6-atom Bi cluster on the bare α-Al2O3(0001) surface, putative global minimum, unreacted with the surface by HSE06+D3(BJ)//r2SCAN+rVV10 (remark: the same calculation in r2SCAN+rVV10 missed its lab check) → binding energy per atom relative to isolated adatoms (positive = bound) 1.47 eV, per-atom atomization energy of the supported cluster, to free atoms and the bare surface 2.52 eV, energy required to break up into separate 4- and 2-atom clusters on the surface 0.91 eV